DFT results

| compound | space group | case | theory | remark | result |
|---|---|---|---|---|---|
| La2AlN3 | C2/c | - | DFT (r2SCAN) | - | frequency of the strongest IR mode 191 cm^-1; IR intensity of the most intense mode 1116 km/mol; combined IR intensity of all vibrational modes 9347 km/mol; wavenumber of the highest-lying longitudinal polar phonon 888 cm^-1 |
| PtFe$_{8}$ | I4/mmm, #139 | - | DFT (PBEsol) | - | electron-phonon mass enhancement parameter λ of minority-spin carriers 0.49; λ$_{tr}$ (minority spin) 0.45 |
| pyrochlore Tc$_{2}$Sm$_{2}$O$_{7}$ | - | - | DFT (r2SCAN) | without LO-TO splitting | highest Γ-point phonon frequency 722 cm^-1 |
| barium thioaluminate | Cccm, #66 | - | r²SCAN and r²SCAN+rVV10 | - | total (electronic + ionic) dielectric constant 7.4 |
| VBaO$_{3}$Cl | Pnma, #62 | at a temperature of 300 K | DFT (r2SCAN) | - | median phonon mean free path for heat conduction 5.1 nm; median v$_{g}$ of heat-carrying phonons 2.4 km/s; median relaxation time τ of the heat carriers 2.4 ps |
| Ru$_{2}$Bi$_{4}$O$_{11}$ | P$\bar{1}$, #2 | - | DFT (r2SCAN) | - | r.m.s. amplitude of vibration of oxygen parallel to the a axis at 298 K 0.091 angstrom; RMS atomic displacement (O, b axis, 298 K) 0.087 angstrom; u$_{rms}$ of O along c at 298 K 0.099 angstrom |
| GaSnO$_{4}$B | Pnma, #62 | - | DFT (r2SCAN) | - | frequency of the strongest IR mode 1232 cm^-1; IR intensity of the most intense mode 1829 km/mol; combined IR intensity of all vibrational modes 6378 km/mol; wavenumber of the highest-lying longitudinal polar phonon 1336 cm^-1 |
| CTGS (CTGS) | - | - | DFT (r2SCAN) | - | Ca RMS displacement per axis at 298 K 0.127 angstrom; Ga RMS displacement per axis at 298 K 0.080 angstrom; Ta RMS displacement per axis at 298 K 0.071 angstrom; Si RMS displacement per axis at 298 K 0.080 angstrom; O RMS displacement per axis at 298 K 0.105 angstrom |
| IrGaMnO$_{6}$ | C2/c, #15 | - | r²SCAN+U | - | Mn RMS displacement per axis at 0 K 0.039 angstrom; Ga RMS displacement per axis at 0 K 0.037 angstrom; Ir RMS displacement per axis at 0 K 0.025 angstrom; O RMS displacement per axis at 0 K 0.052 angstrom |
| Mn2VO6 | P42/mnm | at 300 K | r²SCAN+U | - | 50% quantile of the κ$_{L}$-weighted phonon frequency distribution 117 cm^-1; 90% quantile of the κ$_{L}$-weighted phonon frequency distribution 285 cm^-1 |
| Ag3HfF7 | Cm | - | DFT (r2SCAN) | - | powder d$_{eff}$ 1.40 pm/V; maximum second-order NLO coefficient d for co-polarized fundamental and SH waves 2.94 pm/V; Miller δ 0.200 pm/V |
| MoTe$_{2}$O$_{7}$ | P2$_{1}$/c, #14 | at a temperature of 300 K | DFT (r2SCAN) | - | intragrain lattice thermal conductivity along a for a grain size of 100 nm 1.4 W/m-K; phonon thermal conductivity in the b direction inside one 100 nm grain 1.0 W/m-K; lattice thermal conductivity along the c axis within a single 100 nm grain 1.3 W/m-K |